Computed values

* Cd3Br5Cl (Cm): PET-MAD-S 1.6+D3(BJ) (machine-learned potential) formation energy from the elements -1.27 eV/atom
* Al3ZnC3 (R3m): LDA (remark: doubtful: it includes the strain energy of another functional's geometry) formation energy from the elements 0.21 eV/atom
* Mg4K4Sb3As (I4mm): LDA formation energy from the elements -0.69 eV/atom
* Ti3CN2 (I4/mmm): r²SCAN formation energy from the elements -1.70 eV/atom
* Al8Te2Se3S3 (P3m1): PET-OMat-S+D3(BJ) (machine-learned potential) formation energy from the elements -0.61 eV/atom
* BiZnBa2Sb (Ima2): PET-OMAD-S (machine-learned potential) formation energy from the elements -0.81 eV/atom
* CdI2-type hafnium disulphide: r²SCAN+rVV10 (remark: doubtful: it includes the strain energy of another functional's geometry) formation energy from the elements -1.88 eV/atom
* NiCo5Pt8Fe2 (I-42m): LDA (remark: doubtful: it includes the strain energy of another functional's geometry) formation energy from the elements 0.00 eV/atom
* CdMg2O3 (P2_1/m): PBEsol formation energy from the elements -2.15 eV/atom
* Sr2K5P3 (I4/mmm): PBEsol+D3(BJ) (remark: doubtful: it includes the strain energy of another functional's geometry) formation energy from the elements -0.53 eV/atom
* PtFe3Ni4 (I4/mmm): MACE-MPA-0 (machine-learned potential) formation energy from the elements -0.10 eV/atom
* Ga2InAlSb2As2 (Pm): r²SCAN formation energy from the elements -0.31 eV/atom